Computed values

With r2SCAN+rVV10, we obtain for the band of the Si-H stretch of SiH bonded to three Si (2 modes per cell) at the reacting site after the step SiH2Cl2(g) → SiH2Cl* + Cl* (at two bonded surface atoms (bare Si and bare Si)) on H-terminated Si(110) (apart from the reaction site) (slab model with a cell area of 1.3 nm²) (remark: not checked against measurements; this method's intensities are noisy on Si and Ge, and weak ones by twofold or more; the product may have lower forms) an infrared intensity (per cell, field normal to the surface) of 8.1 km/mol.